{"compound": "LiAlGe", "space_group": "F-43m", "method": "PBE", "density [g/cm³]": 3.25, "cohesive energy [eV/atom]": 3.22}
{"compound": "Li2TcI6", "space_group": "#12", "method": "optB88-vdW", "density [g/cm³]": 4.87}
{"compound": "CrOs3", "space_group": "#194", "method": "r2SCAN", "density [g/cm³]": 19.24, "cohesive energy [eV/atom]": 6.90, "states at Fermi level [per eV per atom]": 0.75}
{"compound": "CuAl2Si2N5", "space_group": "#4", "method": "r2SCAN", "density [g/cm³]": 4.04, "energy above competing phases [meV/atom]": 72, "cohesive energy [eV/atom]": 5.62}
{"compound": "ZrGe2", "space_group": "Cmcm", "method": "PBE", "density [g/cm³]": 7.09, "energy above competing phases [meV/atom]": -65, "cohesive energy [eV/atom]": 5.16, "states at Fermi level [per eV per atom]": 0.27}
{"compound": "EuIr2Si2", "space_group": "#139", "method": "r2SCAN", "density [g/cm³]": 11.52, "energy above competing phases [meV/atom]": -132, "cohesive energy [eV/atom]": 6.21, "states at Fermi level [per eV per atom]": 0.51}
{"compound": "HfTa2Ru2B2", "space_group": "#65", "method": "r2SCAN", "density [g/cm³]": 13.75, "cohesive energy [eV/atom]": 7.50, "states at Fermi level [per eV per atom]": 0.481}
{"compound": "HgSc2Se4", "space_group": "#227", "method": "r2SCAN+rVV10", "density [g/cm³]": 5.66, "energy above competing phases [meV/atom]": 11, "cohesive energy [eV/atom]": 4.33}
{"compound": "LiV3O4", "space_group": "#139", "method": "r2SCAN+U", "density [g/cm³]": 4.98, "energy above competing phases [meV/atom]": 25, "states at Fermi level [per eV per atom]": 0.44}
{"compound": "WMo2Br12", "space_group": "#162", "method": "r2SCAN+rVV10", "density [g/cm³]": 5.19, "energy above competing phases [meV/atom]": 0, "cohesive energy [eV/atom]": 3.21}
{"compound": "AsPH4Cl2", "space_group": "#8", "method": "r2SCAN+D4", "density [g/cm³]": 2.06, "energy above competing phases [meV/atom]": 80}
{"compound": "CrReRuP", "space_group": "I-4", "method": "r2SCAN", "density [g/cm³]": 11.76, "cohesive energy [eV/atom]": 5.47, "states at Fermi level [per eV per atom]": 0.577}
{"compound": "LuPtPb", "space_group": "P-62m", "method": "r2SCAN", "density [g/cm³]": 14.64, "energy above competing phases [meV/atom]": 38, "cohesive energy [eV/atom]": 5.16, "states at Fermi level [per eV per atom]": 0.36}
{"compound": "Tl2PtS2", "space_group": "#36", "method": "r2SCAN+rVV10", "density [g/cm³]": 9.08, "cohesive energy [eV/atom]": 3.82}
{"compound": "WF5", "space_group": "#15", "method": "r2SCAN+U+rVV10", "density [g/cm³]": 5.88, "energy above competing phases [meV/atom]": 56}
{"compound": "Ta2WB2P2", "space_group": "#194", "method": "r2SCAN", "density [g/cm³]": 12.00, "energy above competing phases [meV/atom]": 39, "cohesive energy [eV/atom]": 6.86, "states at Fermi level [per eV per atom]": 0.31}
{"compound": "NaHF2", "space_group": "#166", "method": "r2SCAN+rVV10", "density [g/cm³]": 2.26, "energy above competing phases [meV/atom]": -28, "cohesive energy [eV/atom]": 3.72, "expt.": "density = 2.14 g/cm³"}
{"compound": "CsRuO4", "space_group": "#62", "method": "r2SCAN", "density [g/cm³]": 4.04, "energy above competing phases [meV/atom]": -18, "cohesive energy [eV/atom]": 4.29}
{"compound": "V2Mn2Fe5Al4", "space_group": "#63", "method": "r2SCAN", "density [g/cm³]": 6.36, "energy above competing phases [meV/atom]": 60, "cohesive energy [eV/atom]": 4.34, "states at Fermi level [per eV per atom]": 0.20}
{"compound": "KAs4O6Br", "space_group": "P6/mmm", "method": "rev-vdW-DF2", "density [g/cm³]": 3.94, "energy above competing phases [meV/atom]": -30}
{"compound": "EuMgSi", "space_group": "Pnma", "method": "r2SCAN", "density [g/cm³]": 4.76, "energy above competing phases [meV/atom]": -63, "cohesive energy [eV/atom]": 3.37, "states at Fermi level [per eV per atom]": 0.44}
{"compound": "NaSiH3", "space_group": "#62", "method": "r2SCAN", "density [g/cm³]": 1.41, "cohesive energy [eV/atom]": 2.65}
{"compound": "ZrPdSn", "space_group": "#216", "method": "PBE", "density [g/cm³]": 8.05, "energy above competing phases [meV/atom]": -118, "cohesive energy [eV/atom]": 5.15, "expt.": "density = 8.32 g/cm³ (AgAsMg type, powder, X-ray density)"}
{"compound": "GeAs2Te4", "space_group": "#166", "method": "r2SCAN+rVV10", "density [g/cm³]": 6.32, "energy above competing phases [meV/atom]": 22, "cohesive energy [eV/atom]": 2.89, "expt.": "density = 6.26 g/cm³ (trigonal, X-ray density)"}
{"compound": "FeS", "space_group": "P321", "method": "r2SCAN", "density [g/cm³]": 4.87, "cohesive energy [eV/atom]": 4.30, "expt.": "FeS (phase not stated): density = 4740 kg/m³ (293 K), cohesive energy = 792 kJ/mol, or 4.1 eV per atom (heats of formation)"}
{"compound": "La10Co2Si5", "space_group": "#97", "method": "r2SCAN", "density [g/cm³]": 5.87, "energy above competing phases [meV/atom]": 63, "cohesive energy [eV/atom]": 4.72, "states at Fermi level [per eV per atom]": 0.55}
{"compound": "C4O2S4", "space_group": "#14", "method": "r2SCAN+D4", "density [g/cm³]": 2.09, "energy above competing phases [meV/atom]": 243}
{"compound": "MgCo2Ni2B4", "space_group": "#105", "method": "r2SCAN", "density [g/cm³]": 6.11, "energy above competing phases [meV/atom]": 111, "cohesive energy [eV/atom]": 5.24, "states at Fermi level [per eV per atom]": 0.42}
{"compound": "PrPdSn", "space_group": "Pnma", "method": "r2SCAN", "density [g/cm³]": 8.47, "energy above competing phases [meV/atom]": -43, "states at Fermi level [per eV per atom]": 0.65}
{"compound": "Co2NiB", "space_group": "#62", "method": "r2SCAN", "density [g/cm³]": 8.40, "energy above competing phases [meV/atom]": 41, "cohesive energy [eV/atom]": 5.21, "states at Fermi level [per eV per atom]": 0.81}
{"compound": "SrCuGe2O6", "space_group": "#2", "method": "r2SCAN", "density [g/cm³]": 4.51, "energy above competing phases [meV/atom]": 53, "cohesive energy [eV/atom]": 4.96}
{"compound": "NiAu(CN)3", "space_group": "#11", "method": "r2SCAN", "density [g/cm³]": 4.45, "energy above competing phases [meV/atom]": 441, "cohesive energy [eV/atom]": 5.23}